PBEsol with the coupling to phonons gives RaSr3 [Pm-3m] an electronic heat capacity coefficient γ_el of 10.25 mJ/(mol K²).

PBEsol with the coupling to phonons predicts that ThPd2 [I4/mmm] has an electronic heat capacity coefficient γ_el of 3.31 mJ/(mol K²).